Calculated properties

Calculations on one He atom in Sc₂O₃ glass with transition-state theory on r2SCAN on r2SCAN+rVV10 geometries (remark: not checked against measurements; a learned potential made the glass; uncertain by an order of magnitude or more; a real film may be far more permeable; in some cells a lower path may be missing) yield a log10 of the permeability in mol/(m s Pa) (dilute gas, 25 °C, median over 5 cells) of -44.0, a log10 of the permeability in mol/(m s Pa) (dilute gas, 200 °C, median over 5 cells) of -32.7 and a log10 of the permeability in mol/(m s Pa) (dilute gas, 400 °C, median over 5 cells) of -27.0.
With transition-state theory on r2SCAN+rVV10, we obtain for one H2O molecule in GeSe glass (at one cell's bottleneck, in a ring of 8 Ge and 6 Se atoms, centred 2.29 Å from the nearest atom of the undisturbed glass, closest contact O to Ge 2.09 Å) (remark: not checked against measurements; a learned potential made the glass; a lower path may be missing; uncertain by an order of magnitude or more; a real film may be far more permeable) a log10 of the permeability in mol/(m s Pa) (that cell's, dilute gas, 200 °C) of -22.1 and a log10 of the permeability in mol/(m s Pa) (that cell's, dilute gas, 400 °C) of -20.2.
Calculations on one triplet O2 molecule in Al₃O₃N glass with transition-state theory on r2SCAN+rVV10 (remark: not checked against measurements; a learned potential made the glass; the search can miss sites where the gas takes an electron or reacts; for the intact gas, which may also react with the glass; may be too low, as a cell with no path isn't counted; uncertain by an order of magnitude or more; a real film may be far more permeable; in some cells the gas reacts beyond the saddle, or the gas is partly an ion, which semilocal DFT favours, or some of the gas's spin passes to the glass, or the barrier is only a lower bound for its path, or a lower path may be missing) yield a log10 of the permeability in mol/(m s Pa) (dilute gas, 25 °C, median over 4 cells) of -92.6, a log10 of the permeability in mol/(m s Pa) (dilute gas, 200 °C, median over 4 cells) of -64.3 and a log10 of the permeability in mol/(m s Pa) (dilute gas, 400 °C, median over 4 cells) of -49.9.
With transition-state theory on rev-vdW-DF2 on r2SCAN+rVV10 geometries, we obtain for one CH4 molecule in amorphous GeS2 (remark: not checked against measurements; a learned potential made the glass; uncertain by an order of magnitude or more; a real film may be far more permeable; in some cells the top is approximate, as no saddle converged, or what the saddle joins is unconfirmed, or the barrier is only a lower bound for its path, or one of the path's saddles is unconfirmed, so the barrier may be too low) a log10 of the permeability in mol/(m s Pa) (dilute gas, 25 °C, median over 5 cells) of -25.7, a log10 of the permeability in mol/(m s Pa) (dilute gas, 200 °C, median over 5 cells) of -21.5 and a log10 of the permeability in mol/(m s Pa) (dilute gas, 400 °C, median over 5 cells) of -19.2.
With transition-state theory on r2SCAN+rVV10, we obtain for one H2O molecule in ZrSiO₄ glass (at one cell's bottleneck, in a ring of 1 Zr, 6 Si and 7 O atoms, centred 1.88 Å from the nearest atom of the undisturbed glass, closest contact H to O 1.92 Å) (remark: not checked against measurements; a learned potential made the glass; for the intact gas, which may also react with the glass; a lower path may be missing; uncertain by an order of magnitude or more; a real film may be far more permeable) a log10 of the permeability in mol/(m s Pa) (that cell's, dilute gas, 200 °C) of -22.1, a log10 of the permeability in mol/(m s Pa) (that cell's, dilute gas, 400 °C) of -20.2 and a log10 of the permeability in mol/(m s Pa) (that cell's, dilute gas, 900 °C) of -18.2.
With transition-state theory on PBE0-D3(BJ) on r2SCAN+rVV10 geometries, we obtain for one N2 molecule in amorphous TiSi2O6 (remark: not checked against measurements; a learned potential made the glass; uncertain by an order of magnitude or more; a real film may be far more permeable) a log10 of the permeability in mol/(m s Pa) (dilute gas, 25 °C, median over 5 cells) of -35.9, a log10 of the permeability in mol/(m s Pa) (dilute gas, 200 °C, median over 5 cells) of -28.2, a log10 of the permeability in mol/(m s Pa) (dilute gas, 400 °C, median over 5 cells) of -24.3 and a log10 of the permeability in mol/(m s Pa) (dilute gas, 900 °C, median over 5 cells) of -20.3.
With transition-state theory on r2SCAN+rVV10, we obtain for one HF molecule in SiO₂ glass (at one cell's bottleneck, in a ring of 9 Si and 9 O atoms, centred 2.34 Å from the nearest atom of the undisturbed glass, closest contact H to O 1.68 Å) (remark: not checked against measurements; a learned potential made the glass; may hold only below about 10^4 Pa; uncertain by an order of magnitude or more; a real film may be far more permeable) a log10 of the permeability in mol/(m s Pa) (that cell's, dilute gas, 25 °C) of -15.4.
With transition-state theory on r2SCAN on r2SCAN+rVV10 geometries, we obtain for one Cl2 molecule in organosilicate glass (SiCOH) with one methyl group to each Si (modelled as Si22C22O33H66) (remark: not checked against measurements; the glass is a bond-switching model; for the intact gas, which may also react with the glass; uncertain by an order of magnitude or more; a real film may be far more permeable; in some cells what the saddle joins is unconfirmed, or the barrier is only a lower bound for its path, or a lower path may be missing, or one of the path's saddles is unconfirmed, so the barrier may be too low, or the top is approximate, as no saddle converged) a log10 of the permeability in mol/(m s Pa) (dilute gas, 25 °C, median over 5 cells) of -29.6, a log10 of the permeability in mol/(m s Pa) (dilute gas, 200 °C, median over 5 cells) of -24.4 and a log10 of the permeability in mol/(m s Pa) (dilute gas, 400 °C, median over 5 cells) of -21.7.
Calculations on one triplet O2 molecule in HfAl₂O₅ glass with transition-state theory on rev-vdW-DF2 on r2SCAN+rVV10 geometries (remark: not checked against measurements; a learned potential made the glass; the search can miss sites where the gas takes an electron or reacts; for the intact gas, which may also react with the glass; uncertain by an order of magnitude or more; a real film may be far more permeable; in some cells the gas is partly an ion, which semilocal DFT favours, or the barrier is only a lower bound for its path, or a lower path may be missing, or some of the gas's spin passes to the glass, or one of the path's saddles is unconfirmed, so the barrier may be too low, or what the saddle joins is unconfirmed, or the top is approximate, as no saddle converged, or another electronic state may be lower) yield a log10 of the permeability in mol/(m s Pa) (dilute gas, 25 °C, median over 5 cells) of -76.3, a log10 of the permeability in mol/(m s Pa) (dilute gas, 200 °C, median over 5 cells) of -53.9 and a log10 of the permeability in mol/(m s Pa) (dilute gas, 400 °C, median over 5 cells) of -42.5.
Calculations on one N2 molecule in Nb₂O₅ glass (at one cell's bottleneck, in a ring of 7 Nb and 7 O atoms, centred 1.93 Å from the nearest atom of the undisturbed glass, closest contact N to O 2.31 Å) with transition-state theory on r2SCAN+rVV10 (remark: not checked against measurements; a learned potential made the glass; bonds of the glass change; uncertain by an order of magnitude or more; a real film may be far more permeable) yield a log10 of the permeability in mol/(m s Pa) (that cell's, dilute gas, 25 °C) of -49.8, a log10 of the permeability in mol/(m s Pa) (that cell's, dilute gas, 200 °C) of -37.1 and a log10 of the permeability in mol/(m s Pa) (that cell's, dilute gas, 400 °C) of -30.7.